DFT results

r2SCAN meta-GGA run on amorphous InGaZnO4 (cooled at 3 K/ps), O atom (bonded to 3 In and 1 Ga; 3.89 Å from the defect) at interstitial H (charge +1; as a hydroxyl; nearest metals Zn at 2.3 Å, Ga at 2.4 Å, Zn at 2.4 Å, In at 2.6 Å and Zn at 2.7 Å) (remark: not checked against measurements; a learned potential made the glass; without the cell's charged background, about 0.2 eV higher per unit of positive charge; with the core hole its sign may differ) finished: initial-state oxygen 1s core-electron binding energy minus its mean value in the film without defects = 0.28 eV, O 1s binding energy shift in the initial-state approximation, relative to the same atom without the defect = 0.23 eV